First-principles data

PBEsol run on K2MnHgCl6 [P-1] (remark: not the ground state) finished: shear modulus (Hill average) = 6.04 GPa, Young's modulus (Hill average) = 17.06 GPa, largest spin moment on one atom = 4.330 μB, Poisson's ratio (Hill average) = 0.413, longitudinal speed of sound in a polycrystal = 3.378 km/s, transverse speed of sound in a polycrystal = 1.301 km/s
HSE06 run on Rb2MgZn2Se4 [#12] finished: calculated smallest direct gap = 2.936 eV